Simulation summary

## Sr2Pt4Ga3Sb (strontium platinum gallium antimonide) [P-4m2], point defect Sb_Ga[0] (5-fold site), 30-atom cell, from the pure elements
HSE06 results
remark: doubtful: it includes the strain energy of another functional's geometry
defect formation enthalpy ΔHf: 0.15 eV